Calculated properties

When CdBeSe2 [I-42d] is calculated with r2SCAN, the Raman shift Δν̃ of the most intense peak is 180 1/cm, the area percentage of the strongest Raman peak is 37, the scattering efficiency of the most intense Raman band is 620 ×10⁻⁹ per cm per sr, the Raman scattering efficiency dS/dΩ summed over all modes is 1700 ×10⁻⁹ per cm per sr and the Tr(ε∞)/3 is 6.14.

When SrGd2O4 [Fd-3m] (at 300 K) is calculated with r2SCAN, the ω at 50% κph accumulation is 43 1/cm and the ω at 90% κph accumulation is 107 1/cm.

We ran r2SCAN on α′-gallium sesquisulfide [Cc] (at 300 K) and found that its third-order force as a percentage of the second-order force for classical thermal displacements is 17, its 100 × τ_4ph⁻¹/τ_total⁻¹ for heat-carrying modes is 8 and its percentage contribution of tunneling to thermal conductivity is 1.

When HgZnS2 [Pmc21] is calculated with r2SCAN, the αe is 0.578, the conduction-band polaron binding energy is 16 meV, the polaron-renormalized electron effective mass is 0.13 m₀, the Fröhlich polaron coupling constant for holes is 1.27, the E_bind of the hole polaron is 35 meV and the mean energy of the longitudinal polar phonons is 27 meV.

When holes in Mg2Al2Se5 [P-3m1] is calculated with HSE06 + SOC, the maximum PF/τ at 300 K with a Seebeck coefficient of at least 100 μV/K in magnitude is 2.5 ×10¹⁰ W/(m K² s).

When BeSeO3·H2O [P212121] is calculated with r2SCAN (remark: signs depend on the cell's orientation), the second-order non-linear optical coefficient d14 is 0.11 pm/V.

We ran r2SCAN on LuAu4 [I4/m] and found that its ρa(300 K) is 11 uOhm cm and its ρ (I ∥ c) at 300 K is 11 uOhm cm.

When lithium zirconium nitride [P-3m1] is calculated with r2SCAN, the first moment of the normalized lithium partial phonon density of states is 464 1/cm, the first moment of the normalized zirconium partial phonon density of states is 202 1/cm and the first moment of the normalized nitrogen partial phonon density of states is 475 1/cm.

We ran r2SCAN on LaY3S6 [P21/m] (at 600 K) and found that its 50% thermal conductivity accumulation frequency at 100 nm grain size is 58 1/cm and its 90% thermal conductivity accumulation frequency at 100 nm grain size is 134 1/cm.

When BaLa2Te3 [P-3m1] is calculated with PBEsol + SOC, the plasma frequency is 3.0 eV, the root-mean-square Fermi velocity is 0.48 ×10⁶ m/s, the logarithmic moment ωln of the Eliashberg function is 9.9 meV, the ħω̄_2 is 11 meV, the λ⟨(ħω)²⟩ is 36 meV² and the λ-weighted median phonon energy is 10 meV.

When electron transport in stillwellite-type barium borophosphate is calculated with r2SCAN + SOC, the absolute Seebeck coefficient S(T = 900 K) at doping level N = 1e+18 cm⁻³ is -545 μV K⁻¹, the absolute Seebeck coefficient S(T = 900 K) at doping level N = 1e+19 cm⁻³ is -348 μV K⁻¹ and the absolute Seebeck coefficient S(T = 900 K) at doping level N = 1e+20 cm⁻³ is -163 μV K⁻¹.

When RbY2CuS4 [Cmcm] is calculated with r2SCAN, the highest polar longitudinal optical phonon frequency is 338 1/cm.

We ran r2SCAN on AgCd2AlS4 [I-42m] (at 300 K) and found that its third-order force as a percentage of the second-order force for classical thermal displacements is 22, its 100 × τ_4ph⁻¹/τ_total⁻¹ for heat-carrying modes is 29 and its percentage contribution of tunneling to thermal conductivity is 4.

When K2SmP2S7 [C2] (at 300 K) is calculated with r2SCAN+rVV10, the κL along a is 0.72 W/m·K, the κL,b is 0.64 W/m·K and the lattice thermal conductivity along [001] is 0.41 W/m·K.

When gadolinium orthoferrite perovskite (at 600 K) is calculated with r2SCAN+U, the median phonon mean free path for heat conduction is 22 nm, the median group speed of heat-conducting phonon modes is 2.9 km/s and the thermal-conductivity-weighted median phonon lifetime is 6.7 ps.

We ran HSE06 + SOC on electrons in rock-salt CaSe [Fm-3m] and found that its absolute Seebeck coefficient S(T = 300 K) at doping level N = 1e+18 cm⁻³ is -487 μV K⁻¹, its absolute Seebeck coefficient S(T = 300 K) at doping level N = 1e+19 cm⁻³ is -292 μV K⁻¹, its absolute Seebeck coefficient S(T = 300 K) at doping level N = 1e+20 cm⁻³ is -119 μV K⁻¹ and its absolute Seebeck coefficient S(T = 300 K) at doping level N = 1e+21 cm⁻³ is -29 μV K⁻¹.